Calculated properties

rev-vdW-DF2 run on monoclinic PtSn3S8 in P2/m, No. 10, isolated sheet, 1 layer finished: heat of formation = -0.45 eV atom⁻¹
rVV10 run on orthorhombic MgCa2PAs in Cmc21, No. 36 (remark: doubtful: it includes the strain energy of another functional's geometry) finished: heat of formation = -1.09 eV atom⁻¹
GGA-PBEsol run on K2Rb3AuO2Te in Pmm2 finished: heat of formation = -1.04 eV atom⁻¹
r²SCAN run on hexagonal Nb2Ba4O9 in P63/m, No. 176 finished: heat of formation = -3.15 eV atom⁻¹
r²SCAN run on monoclinic Ga6Ag5Mg in C2/m, No. 12 finished: heat of formation = 0.01 eV atom⁻¹
r2SCAN+rVV10 run on monoclinic Cd3BeSeTe3 in Cm, No. 8 (remark: doubtful: it includes the strain energy of another functional's geometry) finished: heat of formation = -0.50 eV atom⁻¹
PET-OMat-S (machine-learned potential) run on triclinic RbCsSe6 in P1, No. 1 finished: heat of formation = -0.54 eV atom⁻¹
PET-OMat-S (machine-learned potential) run on monoclinic PdTi2Hf4Sb in Pm, No. 6 finished: heat of formation = -0.29 eV atom⁻¹
r²SCAN run on Pt3CuNiAl3 in I4mm finished: heat of formation = -0.53 eV atom⁻¹
r2SCAN+rVV10 run on cubic Ru2TaMg in Fm-3m, No. 225 (remark: doubtful: it includes the strain energy of another functional's geometry) finished: heat of formation = -0.38 eV atom⁻¹
GGA-PBEsol run on trigonal Nb4Ta3C3N4 in P3m1, No. 156 finished: heat of formation = -0.92 eV atom⁻¹
r2SCAN+SOC run on Zn2In2S5 in R3m (remark: doubtful: it includes the strain energy of another functional's geometry) finished: heat of formation = -0.80 eV atom⁻¹
GGA-PBEsol run on Sc4TaP4N in Immm finished: heat of formation = -1.33 eV atom⁻¹
r2SCAN+rVV10 run on C40 vanadium disilicide in P6422, No. 181 (remark: doubtful: it includes the strain energy of another functional's geometry) finished: heat of formation = -0.49 eV atom⁻¹; vs observed: formation enthalpy -125.52 kJ/mol (298 K)
r2SCAN+rVV10 run on tetragonal Cd2OTe in I-42d, No. 122 finished: heat of formation = -0.78 eV atom⁻¹
r2SCAN+D3(BJ) run on triclinic VZrHfTeSe5 in P1, No. 1 finished: heat of formation = -1.19 eV atom⁻¹